Calculated properties

Q: What does r²SCAN give for tetragonal YCo₂Si₂ (I4/mmm, tetragonal)?
A: The net moment is 0.00 μB per atom.

Task: estimate the r²SCAN result for hexagonal Hf₃ZrN₄ (P6̄m2, hexagonal).
Answer: calculated band gap 0.00 eV

Task: estimate the r²SCAN result for the (114) facet of orthorhombic Cr₃B₄ (Immm, orthorhombic).
Answer: surface energy 2.75 J/m²

Task: estimate the r²SCAN result for interstitial helium (Heᵢ) in hexagonal Zr₄AlC₃ (P6₃/mmc, hexagonal).
Answer: binding energy of one added He atom -2.08 eV, volume that one added He atom takes up 4.0 Å³ and change of the cell's net moment with one He atom added 0.00 μB

Q: What does HSE give for rhombohedral Ag₂TiTeO₆ (R3, rhombohedral)?
A: The net moment is 0.00 μB per atom.

Q: What does r2SCAN+U give for cubic ZnNiAl₄O₈ (F4̄3m, cubic)?
A: The net moment is 0.00 μB per atom.

Task: estimate the r²SCAN result for tetragonal MnGaAl₂ (P4₂/mnm, tetragonal).
Answer: bulk modulus 93 GPa

Q: What does r2SCAN+D4 give for 1T-RhTe₂?
A: The exfoliation energy is 42.6 meV/Å² and the exfoliation energy without the dispersion term is 25.2 meV/Å².

Task: estimate the r2SCAN+rVV10 result for the (001) facet of tetragonal HfGeSe (P4/nmm, tetragonal).
Answer: work function 4.72 eV

Q: What does r²SCAN give for the (103) surface of La3PtSn (Pnma)?
A: The surface energy is 0.81 J/m².

Q: What does r²SCAN give for tetragonal Ba₅Bi₃O (I4/mcm, tetragonal)?
A: The volume is 39.3 Å³ per atom.

Task: estimate the GGA-PBEsol result for Ba2Ca3Mg2 (Cmmm).
Answer: volume 40.1 Å³ per atom

Q: What does r²SCAN give for PrRh2Si2 (I4/mmm)?
A: The density is 7.80 g/cm³, the energy above competing phases is -84 meV/atom and the states at Fermi level is 0.51 per eV per atom.

Q: What does r2SCAN+rVV10 give for trigonal Cd(OCN)₂ (P3̄m1, trigonal)?
A: The energy of formation is -0.58 eV per atom.

Q: What does r2SCAN+rVV10 give for rhombohedral In₃S₄ (R3̄m, rhombohedral)?
A: The energy of formation is -0.71 eV per atom.

Task: estimate the HSE06 with spin-orbit coupling where it matters, at 300 K result for monoclinic Ag₂MgGeO₄ (Pc, monoclinic) (carriers: holes).
Answer: density-of-states mass of the holes in HSE06 8.35 mₑ

Q: What does r²SCAN give for cubic Cs₁₆BrF₁₅ (Fm3̄m, cubic)?
A: The calculated band gap is 6.39 eV.

Q: What does r²SCAN give for the (101̄3) facet of hexagonal MgNbN₂ (P6₃/mmc, hexagonal)?
A: The surface energy is 2.18 J/m².

Q: What does BEEF-vdW, on RPBE's structures give for the (130) facet of orthorhombic Zr₃InN (Cmcm, orthorhombic)?
A: The adsorption energy of N by BEEF-vdW is -2.59 eV.

Q: What does r²SCAN give for monoclinic Hg₃TeS₂ (Cc, monoclinic)?
A: The shear modulus is 14 GPa and the Young's modulus is 38 GPa.

Q: What does r2SCAN+U give for a neutral missing oxygen atom (VO) in spinel CdFe₂O₄ (Fd3̄m, cubic) (O-rich conditions)?
A: The defect formation energy is 3.97 eV.

Task: estimate the r²SCAN result for InAlN2 (Pna21).
Answer: density 5.54 g/cm³, energy above competing phases 14 meV/atom and cohesive energy 4.74 eV/atom

Task: estimate the r²SCAN result for the (100) surface of Mn3Al4 (Immm).
Answer: surface energy 1.24 J/m²

Task: estimate the r²SCAN result for trigonal Ba₃Sc₂MoO₉ (P3̄m1, trigonal).
Answer: bulk modulus 141 GPa